r2SCAN predicts that an O atom (bonded to 1 Ga and 2 Zn; 2.98 Å from the defect) at interstitial H (charge -1; as H on metal; nearest metals Zn at 1.7 Å, Zn at 1.7 Å, Ga at 3.3 Å, Zn at 3.5 Å and In at 3.7 Å) in InGaZnO4 (amorphous, low density, 5.53 g/cm³) (remark: not checked against measurements; a learned potential made the glass; usually not the lowest form at this charge; without the cell's charged background, about 0.2 eV higher per unit of positive charge; with the core hole its sign may differ) has an O 1s BE shift (initial state only) vs. mean O BE of the defect-free film of -0.75 eV and a defect-induced initial-state shift in the O 1s binding energy of the same atom of -0.61 eV.